First-principles data

CaZnSiGeN4 [I-4], +1% (001) biaxial strain
functional: HSE06+BSE
n_BSE(589 nm): 2.358

C2I4O2Pt2 [C2/c], (010) biaxial strain, ε∥ = +1.6%, ε⊥ = 0
functional: r2SCAN+D3(BJ)
energy difference ΔE with respect to the unstrained lattice: 0.917 meV atom⁻¹
direction-averaged in-plane stress σip (positive for tension): 0.307 GPa

Np2Rh2Sn [P4/mbm]
functional: PBEsol+SOC
N(E) within ~0.2 eV of EF: 2.292 states/eV per atom
maximum local spin moment: 2.766 Bohr magnetons
magnitude of the largest atomic orbital magnetic moment: 2.699 Bohr magnetons

Li4Pd2GaAl [P-6m2]
functional: PET-OMat-S (machine-learned potential)
elastic tensor component C44: 10.32 GPa
Poisson's ratio (Voigt–Reuss–Hill average): 0.363
polycrystalline longitudinal elastic wave velocity vl: 3.964 km s⁻¹
speed of sound (shear waves, polycrystal): 1.836 km s⁻¹
Debye temperature from elastic wave velocities: 243.0 K

InGeSb [Cm]
functional: OFR2
remark: doubtful: it includes the strain energy of another functional's geometry
formation energy from the elements: 0.10 eV/atom

Pb2CSn [Ama2]
functional: r²SCAN
N(E) within ~0.2 eV of EF: 0.296 states/eV per atom

Mn4RuGe [Cmmm]
functional: MACE-MPA-0 (machine-learned potential)
remark: without LO-TO splitting
maximum zone-center phonon frequency (no LO-TO splitting): 219 cm-1

NiAl3 [Pmmm]
functional: SCAN
N(E) within ~0.2 eV of EF: 0.358 states/eV per atom
average band velocity magnitude at EF: 8.209 10⁵ m/s